Calculated properties

At the r2SCAN level, a Ga atom (bonded to 4 O; 2.61 Å from the defect) at an O vacancy holding one H (charge -1; as H on metal; the missing O was bonded to 1 In and 2 Ga; nearest metals Ga at 1.7 Å, In at 1.8 Å, Ga at 2.2 Å, Ga at 3.2 Å and Ga at 3.3 Å) in In-Ga-O in the amorphous phase (In:Ga at. ratio 1:5) (remark: such values missed their lab check; a learned potential made the glass; metals trap two of the electrons, and in HSE06 such forms are almost never as stable as charge +1; the sign means little, as η is near 1) shows a ⁷¹Ga quadrupole coupling C_Q (eQV_zz/h) of -11.0 MHz and an EFG asymmetry parameter η of 0.94.
At the HSE06 on r²SCAN geometries level, a Ga atom (bonded to 4 O; to 5 O without the defect; 2.21 Å from the defect) at an O vacancy (charge +2; the missing O was bonded to 2 Ga and 1 Zn; nearest metals Ga at 1.9 Å, Ga at 2.2 Å, Zn at 2.5 Å, Ga at 3.4 Å and Ga at 3.5 Å) in amorphous Ga-Zn oxide (Ga:Zn = 2:1) (remark: such values missed their lab check; a learned potential made the glass; the sign means little, as η is near 1) shows a ⁷¹Ga quadrupole coupling C_Q (eQV_zz/h) of 20.5 MHz.